{"formula": "amorphous mixed oxide of indium, gallium and zinc in the atomic proportions 2:1:2", "case": "In atom (bonded to 4 O; to 5 O without the defect; 3.54 Å from the defect) at an O vacancy holding two H (charge +2; as one H on metal and a hydroxyl; the missing O was bonded to 1 In, 1 Ga and 1 Zn; nearest metals Ga at 1.7 Å, In at 2.3 Å, Zn at 2.4 Å, In at 3.3 Å and Zn at 3.4 Å)", "xc": "LAK on r2SCAN geometries", "remark": "such values missed their lab check, which had only other elements; a learned potential made the glass", "quadrupole coupling C_Q of ¹¹⁵In [MHz]": 269}
{"formula": "a-InZnO (In:Zn = 2:1)", "case": "In atom (bonded to 5 O; 2.74 Å from the defect) at interstitial H (charge -1; as a hydroxyl; nearest metals Zn at 2.1 Å, Zn at 2.4 Å, In at 2.7 Å, In at 2.8 Å and In at 2.9 Å)", "xc": "LAK on r2SCAN geometries", "remark": "such values missed their lab check, which had only other elements; a learned potential made the glass; it may ionize in a larger cell; metals trap two of the electrons, and in HSE06 such forms are almost never as stable as charge +1", "quadrupole coupling C_Q of ¹¹⁵In [MHz]": -242}
{"formula": "amorphous mixed oxide of indium, gallium and zinc in the atomic proportions 3:2:1", "case": "In atom (bonded to 5 O at 2.06 to 2.15 Å), defect-free, quenched sample 6", "xc": "r2SCAN with semicore states", "remark": "such values missed their lab check, which had only other elements; a learned potential made the glass", "quadrupole coupling C_Q of ¹¹⁵In [MHz]": 219}
{"formula": "In₂O₃ (amorphous)", "case": "In atom (bonded to 6 O at 2.12 to 2.31 Å) (the lower in coupling of 2 such), defect-free, quenched sample 6", "xc": "r2SCAN with semicore states", "remark": "such values missed their lab check, which had only other elements; a learned potential made the glass", "quadrupole coupling C_Q of ¹¹⁵In [MHz]": -180}
{"formula": "amorphous In-Ga oxide (In:Ga = 3:1)", "case": "In atom (bonded to 5 O; to 6 O without the defect; 2.59 Å from the defect) at an O vacancy with one H 3.6 Å away (charge -1; as H on metal; the missing O was bonded to 3 In and 1 Ga; the metals nearest to the vacant site are Ga at 1.3 Å, In at 1.7 Å, In at 2.6 Å, In at 2.6 Å and In at 3.7 Å)", "xc": "LAK on r2SCAN geometries", "remark": "such values missed their lab check, which had only other elements; a learned potential made the glass; metals trap two of the electrons, and in HSE06 such forms are almost never as stable as charge +1", "quadrupole coupling C_Q of ¹¹⁵In [MHz]": -149}
{"formula": "amorphous In-Zn oxide (In:Zn = 5:1)", "case": "In atom (bonded to 6 O; 2.57 Å from the defect) at interstitial H (charge +1; as a hydroxyl; nearest metals Zn at 2.5 Å, In at 2.6 Å, In at 2.6 Å, In at 3.0 Å and Zn at 3.2 Å)", "xc": "LAK on r2SCAN geometries", "remark": "such values missed their lab check, which had only other elements; a learned potential made the glass", "quadrupole coupling C_Q of ¹¹⁵In [MHz]": 228}
{"formula": "amorphous mixed oxide of indium, gallium and zinc in the atomic proportions 2:3:1", "case": "In atom (bonded to 5 O; 2.74 Å from the defect) at an O vacancy holding two H (charge +2; as one H on metal and a hydroxyl; the missing O was bonded to 2 In and 2 Ga; nearest metals Ga at 1.9 Å, Ga at 2.4 Å, In at 2.5 Å, In at 3.0 Å and In at 3.4 Å)", "xc": "LAK on r2SCAN geometries", "remark": "such values missed their lab check, which had only other elements; a learned potential made the glass", "quadrupole coupling C_Q of ¹¹⁵In [MHz]": 223}
{"formula": "amorphous mixed oxide of indium, gallium and zinc in the atomic proportions 2:1:3", "case": "In atom (with a share of the trapped electrons; neighbours O at 2.10, 2.30, 2.30, 2.39 and 2.43 Å; nearest metal In at 2.73 Å; 1.76 Å from the defect) at an O vacancy with one H 2.2 Å away (charge -1; as H on metal; the missing O was bonded to 1 Ga and 2 Zn; the metals nearest to the vacant site are In at 1.6 Å, In at 1.8 Å, Ga at 2.5 Å, Zn at 2.6 Å and Zn at 3.2 Å)", "xc": "LAK on r2SCAN geometries", "remark": "such values missed their lab check, which had only other elements; a learned potential made the glass; the structure isn't a minimum in HSE06; metals trap two of the electrons, and in HSE06 such forms are almost never as stable as charge +1; includes a lasting rearrangement of the glass", "quadrupole coupling C_Q of ¹¹⁵In [MHz]": -441, "field-gradient asymmetry η": 0.26}
{"formula": "amorphous mixed oxide of indium, gallium and zinc in the atomic proportions 3:1:1", "case": "In atom (bonded to 5 O at 2.01 to 2.20 Å), defect-free, quenched sample 5", "xc": "r2SCAN with semicore states", "remark": "such values missed their lab check, which had only other elements; a learned potential made the glass", "quadrupole coupling C_Q of ¹¹⁵In [MHz]": -214}
{"formula": "a-InZnO (In:Zn = 1:1)", "case": "In atom (bonded to 5 O; 3.28 Å from the defect) at an O vacancy (charge +2; the missing O was bonded to 2 In and 2 Zn; nearest metals Zn at 2.1 Å, Zn at 2.2 Å, In at 2.3 Å, In at 2.8 Å and In at 3.3 Å)", "xc": "HSE06 on r2SCAN geometries", "remark": "such values missed their lab check, which had only other elements; a learned potential made the glass", "quadrupole coupling C_Q of ¹¹⁵In [MHz]": 328}
{"formula": "amorphous mixed oxide of indium, gallium and zinc in the atomic proportions 10:1:1", "case": "In atom (with a share of the trapped electrons; neighbours O at 2.16, 2.19, 2.27 and 2.32 Å; nearest metal In at 2.99 Å; 2.04 Å from the defect) at an O vacancy holding one H (charge -1; as H on metal; the missing O was bonded to 4 In; nearest metals In at 2.0 Å, In at 2.0 Å, In at 2.5 Å, In at 2.5 Å and Zn at 3.4 Å)", "xc": "r2SCAN meta-GGA", "remark": "such values missed their lab check, which had only other elements; a learned potential made the glass; it may ionize in a larger cell; metals trap two of the electrons, and in HSE06 such forms are almost never as stable as charge +1", "quadrupole coupling C_Q of ¹¹⁵In [MHz]": -190, "field-gradient asymmetry η": 0.35}
{"formula": "amorphous mixed oxide of indium, gallium and zinc in the atomic proportions 1:4:1", "case": "In atom (bonded to 6 O; 3.66 Å from the defect) at an O vacancy (charge +2; the missing O was bonded to 1 In, 2 Ga and 1 Zn; nearest metals In at 2.4 Å, Ga at 2.5 Å, Zn at 2.7 Å, Ga at 2.8 Å and Zn at 3.2 Å)", "xc": "r2SCAN meta-GGA", "remark": "such values missed their lab check, which had only other elements; a learned potential made the glass; includes a lasting rearrangement of the glass", "quadrupole coupling C_Q of ¹¹⁵In [MHz]": -78, "field-gradient asymmetry η": 0.85}
{"formula": "amorphous mixed oxide of indium, gallium and zinc in the atomic proportions 5:1:3", "case": "In atom (bonded to 5 O; 2.97 Å from the defect) at two interstitial H from a split H2 (charge 0; as one H on metal and a hydroxyl; the metals nearest to either H are Zn at 1.7 Å, Zn at 2.0 Å, In at 2.5 Å, In at 2.6 Å and In at 2.6 Å)", "xc": "LAK on r2SCAN geometries", "remark": "such values missed their lab check, which had only other elements; a learned potential made the glass", "quadrupole coupling C_Q of ¹¹⁵In [MHz]": 123}
{"formula": "a-InGaO (In:Ga = 1:1)", "case": "In atom (bonded to 5 O; 2.22 Å from the defect) at an O vacancy (charge +2; the missing O was bonded to 4 In; nearest metals In at 2.1 Å, In at 2.2 Å, In at 2.2 Å, In at 2.2 Å and Ga at 3.4 Å)", "xc": "LAK on r2SCAN geometries", "remark": "such values missed their lab check, which had only other elements; a learned potential made the glass", "quadrupole coupling C_Q of ¹¹⁵In [MHz]": 166}
{"formula": "amorphous mixed oxide of indium, gallium and zinc in the atomic proportions 4:1:1", "case": "In atom (bonded to 5 O; to 4 O without the defect; 1.95 Å from the defect) at an O vacancy (charge +2; the missing O was bonded to 2 In and 1 Zn; nearest metals Zn at 1.9 Å, In at 1.9 Å, In at 2.3 Å, In at 3.1 Å and In at 3.2 Å)", "xc": "r2SCAN meta-GGA", "remark": "such values missed their lab check, which had only other elements; a learned potential made the glass", "quadrupole coupling C_Q of ¹¹⁵In [MHz]": -152, "field-gradient asymmetry η": 0.81}
{"formula": "a-InZnO (In:Zn = 1:2)", "case": "In atom (bonded to 5 O at 2.09 to 2.20 Å), defect-free, quenched sample 3", "xc": "r2SCAN with semicore states", "remark": "such values missed their lab check, which had only other elements; a learned potential made the glass", "quadrupole coupling C_Q of ¹¹⁵In [MHz]": 315}
{"formula": "a-InGaO (In:Ga = 2:1)", "case": "In atom (bonded to 7 O; to 6 O without the defect; 3.25 Å from the defect) at interstitial H (charge -1; as a hydroxyl; nearest metals Ga at 2.6 Å, In at 2.7 Å, In at 2.7 Å, In at 2.8 Å and Ga at 3.0 Å)", "xc": "HSE06 on r2SCAN geometries", "remark": "such values missed their lab check, which had only other elements; a learned potential made the glass; it may ionize in a larger cell; metals trap two of the electrons, and in HSE06 such forms are almost never as stable as charge +1", "quadrupole coupling C_Q of ¹¹⁵In [MHz]": -230}
{"formula": "amorphous mixed oxide of indium, gallium and zinc in the atomic proportions 2:1:1", "case": "In atom (with a share of the trapped electrons; neighbours O at 2.08, 2.15 and 2.18 Å; nearest metal In at 2.85 Å; 2.3 Å from the defect) at an O vacancy holding one H (charge -1; as H on metal; the missing O was bonded to 1 In and 2 Ga; nearest metals Ga at 1.9 Å, Ga at 2.0 Å, In at 2.3 Å, In at 3.0 Å and Zn at 3.5 Å)", "xc": "r2SCAN meta-GGA", "remark": "such values missed their lab check, which had only other elements; a learned potential made the glass; it may ionize in a larger cell; metals trap two of the electrons, and in HSE06 such forms are almost never as stable as charge +1; the sign means little, as η is near 1", "quadrupole coupling C_Q of ¹¹⁵In [MHz]": -152, "field-gradient asymmetry η": 0.97}
{"formula": "amorphous mixed oxide of indium, gallium and zinc in the atomic proportions 1:2:1", "case": "In atom (bonded to 6 O; 2.67 Å from the defect) at interstitial H (charge +1; as a hydroxyl; nearest metals Ga at 2.5 Å, In at 2.7 Å, In at 3.0 Å, Zn at 3.0 Å and Ga at 3.1 Å)", "xc": "HSE06 on r2SCAN geometries", "remark": "such values missed their lab check, which had only other elements; a learned potential made the glass", "quadrupole coupling C_Q of ¹¹⁵In [MHz]": 100}
{"formula": "a-InGaZnO₄ at a low density of 5.53 g/cm³", "case": "In atom (bonded to 5 O; 2.81 Å from the defect) at an O vacancy with one H 3.2 Å away (charge -1; as H on metal; the missing O was bonded to 3 In and 1 Ga; the metals nearest to the vacant site are Zn at 1.4 Å, In at 1.8 Å, In at 2.3 Å, Ga at 3.0 Å and Ga at 3.5 Å)", "xc": "r2SCAN meta-GGA", "remark": "such values missed their lab check, which had only other elements; a learned potential made the glass; metals trap two of the electrons, and in HSE06 such forms are almost never as stable as charge +1; includes a lasting rearrangement of the glass; the sign means little, as η is near 1", "quadrupole coupling C_Q of ¹¹⁵In [MHz]": -194, "field-gradient asymmetry η": 0.96}
{"formula": "amorphous mixed oxide of indium, gallium and zinc in the atomic proportions 5:1:6", "case": "In atom (bonded to 5 O at 2.13 to 2.33 Å), defect-free, quenched sample 5", "xc": "r2SCAN with semicore states", "remark": "such values missed their lab check, which had only other elements; a learned potential made the glass", "quadrupole coupling C_Q of ¹¹⁵In [MHz]": -122}
{"formula": "amorphous In-Ga oxide (In:Ga = 1:2)", "case": "In atom (bonded to 5 O; 3.58 Å from the defect) at an O vacancy holding one H (charge +1; as H on metal; the missing O was bonded to 2 In and 2 Ga; nearest metals Ga at 1.9 Å, In at 2.1 Å, In at 2.3 Å, Ga at 2.5 Å and Ga at 3.7 Å)", "xc": "r2SCAN meta-GGA", "remark": "such values missed their lab check, which had only other elements; a learned potential made the glass; the structure isn't a minimum in HSE06", "quadrupole coupling C_Q of ¹¹⁵In [MHz]": 201, "field-gradient asymmetry η": 0.78}
{"formula": "a-InZnO (In:Zn = 1:3)", "case": "In atom (bonded to 6 O; 3.54 Å from the defect) at an O vacancy with one H 3.4 Å away (charge -1; as H on metal; the missing O was bonded to 4 Zn; the metals nearest to the vacant site are In at 1.8 Å, Zn at 1.9 Å, Zn at 1.9 Å, Zn at 2.7 Å and Zn at 3.1 Å)", "xc": "LAK on r2SCAN geometries", "remark": "such values missed their lab check, which had only other elements; a learned potential made the glass; it may ionize in a larger cell; metals trap two of the electrons, and in HSE06 such forms are almost never as stable as charge +1", "quadrupole coupling C_Q of ¹¹⁵In [MHz]": -206}